## Ru(Me-amd)2(CO)2 adsorbed on Al-terminated RuAl(100) precovered with 4.3 C2H5 per nm², 1.61 nm² cell, Me-amd: N,N'-dimethylacetamidinate
rev-vdW-DF2 results
shortest O–Al bond length between adsorbate and surface: 2.10 angstrom
maximum Ru–N bond distance in the adsorbate: 2.13 angstrom
maximum C–N bond distance in the adsorbate: 1.45 angstrom
d(C–C) in the adsorbate: 1.50 angstrom
maximum Ru–C bond distance in the adsorbate: 1.88 angstrom
maximum C–O bond distance in the adsorbate: 1.19 angstrom

## O3 adsorbed on the hydroxylated (1-102) surface of α-Al2O3 carrying 4.1 terminal and 4.1 bridging OH per nm², coverage 0.82 per nm², intact
r2SCAN+rVV10 results
shortest bond from adsorbate O to surface Al: 1.96 angstrom
largest change in O–O bond distance upon adsorption: 0.076 angstrom